First-principles data

When a V_Au (q = 0) center (site 1 of 5) in ordered Ba₀.₅Ca₀.₅Au₅ (No. 47) (24-atom supercell) is calculated with HSE06, the density of states within about 0.4 eV of the Fermi level is 0.289 states/eV per atom. We ran SG4 on V₁₅Rh (No. 221) and found that its density of states within about 0.4 eV of the Fermi level is 1.440 states/eV per atom. We ran HSE06 on Ru₂PtNiAl₄ (No. 99) and found that its density of states within about 0.4 eV of the Fermi level is 0.242 states/eV per atom. When a Hᵢ (q = 0) center in Nb₂Cr (No. 139) (27-atom supercell) is calculated with HSE06, the density of states within about 0.4 eV of the Fermi level is 0.721 states/eV per atom. When Mo8Co5Ir3 (Fmm2) is calculated with GGA-PBEsol, the density of states within about 0.4 eV of the Fermi level is 0.897 states/eV per atom and the energy of mixing from MoIr and MoCo in the Pmma structure is 15.02 meV/atom. We ran HSE06 on MoP₂ (No. 4) and found that its density of states within about 0.4 eV of the Fermi level is 0.121 states/eV per atom. We ran r²SCAN on Mg₅Ag₄Cu (No. 123) (remark: doubtful) and found that its density of states within about 0.4 eV of the Fermi level is 0.255 states/eV per atom. We ran GGA-PBEsol on Ba3CaRu2O8Cl (C2/m) (close pair) and found that its density of states within about 0.4 eV of the Fermi level is 0.535 states/eV per atom and its interaction energy of the pair (negative for attraction) is -0.696 eV. When a P_Se center (site 1 of 4) in VSnS₂Se₂ (No. 6) (with 12.5% phosphorus) is calculated with r²SCAN+D3(BJ), the density of states within about 0.4 eV of the Fermi level is 0.353 states/eV per atom, the spin polarisation near the Fermi level is 56.45 %, the net spin moment of the cell is 3.175 μB and the largest spin moment on one atom is 1.262 μB. We ran r²SCAN on a Sb_Ti center in H-phase Ti₂AlC (1 out of 16) and found that its density of states within about 0.4 eV of the Fermi level is 0.377 states/eV per atom. When Zr5Te6 (P-3m1) is calculated with HSE06, the density of states within about 0.4 eV of the Fermi level is 0.436 states/eV per atom. We ran rMS-RPBEl on a Pd_Mo center in alpha-MoB₂ (with 6.25% palladium) and found that its density of states within about 0.4 eV of the Fermi level is 0.438 states/eV per atom. When Ti₂Nb₂CN₃ (No. 12) is calculated with r²SCAN, the density of states within about 0.4 eV of the Fermi level is 0.332 states/eV per atom. When Ru substituting for Rh in Hf2RhNiCu2Al2 (P-4m2) (1 in 4) is calculated with r²SCAN, the density of states within about 0.4 eV of the Fermi level is 0.498 states/eV per atom. We ran GGA-PBEsol on a neutral Sc-on-Rh antisite (4-fold site) in Sc2Rh5CuB2 (P4/mbm) (40-atom cell) and found that its density of states within about 0.4 eV of the Fermi level is 0.465 states/eV per atom. We ran r²SCAN on a K_Th center in cubic Laves phase Mg₂Th (1 out of 8) and found that its density of states within about 0.4 eV of the Fermi level is 0.910 states/eV per atom. We ran HSE06 on a Se_N center in CaCo₂B₂N (No. 139) (1 out of 5) and found that its density of states within about 0.4 eV of the Fermi level is 0.187 states/eV per atom, its spin polarisation near the Fermi level is -0.01 %, its net spin moment of the cell is 4.809 μB and its largest spin moment on one atom is 1.422 μB. We ran r²SCAN on a Ni_Ir (q = 0) center in ScIr₂NiB (No. 123) (30-atom supercell) and found that its density of states within about 0.4 eV of the Fermi level is 0.306 states/eV per atom. When Sc5Ge2Te2 (Cmce) is calculated with SOGGA, the density of states within about 0.4 eV of the Fermi level is 0.815 states/eV per atom. When Cr substituting for Fe (next to 3 Co, 10 Fe and 1 Ge) in Fe6CoGe (R-3m) (1 in 24) is calculated with optB86b-vdW, the density of states within about 0.4 eV of the Fermi level is 0.861 states/eV per atom, the spin polarisation near the Fermi level is -21.03 %, the net spin moment of the cell is 60.44 μB and the largest spin moment on one atom is 2.500 μB. When In2TaNbN4 (P-6m2) is calculated with rev-vdW-DF2, the density of states within about 0.4 eV of the Fermi level is 0.088 states/eV per atom. We ran r²SCAN on an Al_Ge center (next to 1 Ge, 4 Si, 1 V and 4 W) in VW₂Ge₃Si₃ (No. 107) (1 out of 12) and found that its density of states within about 0.4 eV of the Fermi level is 0.281 states/eV per atom. When a C_N center (next to 4 Hf, 1 Nb and 1 W) in HfNb₂WN₂ (No. 99) (1 out of 8) is calculated with SG4, the density of states within about 0.4 eV of the Fermi level is 0.672 states/eV per atom. We ran r²SCAN on an Ag_Ca (q = 0) center in CaAg₂Si₂ (No. 139) (25-atom supercell) and found that its density of states within about 0.4 eV of the Fermi level is 0.312 states/eV per atom. When TaW₂MoS₈ (No. 8) is calculated with MGGAC, the density of states within about 0.4 eV of the Fermi level is 0.224 states/eV per atom. We ran MGGAC on an O_C center in Ti₂C (No. 141) (1 out of 8) and found that its density of states within about 0.4 eV of the Fermi level is 0.570 states/eV per atom. When PtAu₃Pd₂Cu₆ (No. 107) is calculated with r²SCAN, the density of states within about 0.4 eV of the Fermi level is 0.347 states/eV per atom and the energy of mixing from Pt2PdCu3 and Au2PdCu3 in the P4/mmm structure is -8.526 meV/atom. When BaPdSn (No. 198) is calculated with GGA-PBEsol, the density of states within about 0.4 eV of the Fermi level is 0.376 states/eV per atom. When a K_La center in La₂AuZnSi₂ (No. 187) (1 out of 8) is calculated with r²SCAN, the density of states within about 0.4 eV of the Fermi level is 0.485 states/eV per atom. When a V_Cr (q = 0) center in Cr₂RhN (No. 187) (36-atom supercell) is calculated with r²SCAN+rVV10, the density of states within about 0.4 eV of the Fermi level is 0.908 states/eV per atom. We ran GGA-PBEsol on MnPd12Sb3 (P4/mmm) and found that its density of states within about 0.4 eV of the Fermi level is 0.455 states/eV per atom, its spin polarisation near the Fermi level is -1.72 % and its largest spin moment on one atom is 4.067 μB. We ran GGA-PBEsol on a Fe_Sn (q = 0) center in FeZnSnO₄ (No. 74) (28-atom supercell) and found that its density of states within about 0.4 eV of the Fermi level is 0.318 states/eV per atom, its spin polarisation near the Fermi level is -89.59 %, its net spin moment of the cell is 22.02 μB and its largest spin moment on one atom is 3.691 μB.